DFT results

AgHg2AlS4 [I-42m], Al vacancy, in the growth that favours it most; r2SCAN with HSE06 band edges (remark: further charges may be stable); formation energy with Fermi level at valence band top (charge -3): 5.55 eV
MgHg2CdTe4 [I-42m], Hg and Mg on each other's sites, charge: 0; r2SCAN+rVV10; energy to exchange two nearby atoms: -0.04 eV
Ag2Al2TeS3 [C2], F on Te's site, in the growth that favours it most; r2SCAN with HSE06 band edges; formation energy with Fermi level in mid gap: 1.51 eV
sillenite bismuth silicon oxide, Bi/Si site exchange, charge: 0; DFT (r2SCAN); energy to exchange two nearby atoms: 1.86 eV
monoclinic Ba2Mg3Si4 (20-1) surface [C2/m, #12], outermost layer Mg, subsurface Mg and Si; DFT (r2SCAN); surface energy: 0.63 J/m2
Ag2Cr2O7 [P-1], neutral O vacancy, site 2i at 0.39 0.44 0.67, O-rich; DFT (r2SCAN); unrelaxed formation energy: 3.61 eV; change of net moment: 2 μB
CuGaOS [P21/c], F on S's site; hybrid DFT (HSE06); transition level above valence band (+1/-1): 1.20 eV; transition level below conduction band (+1/-1): 0.14 eV
rhombohedral HgInAsSe [R3m, #160]; r2SCAN+rVV10 with HSE06 band edges; p type limit above valence band: 0.76 eV; n type limit below conduction band: -0.61 eV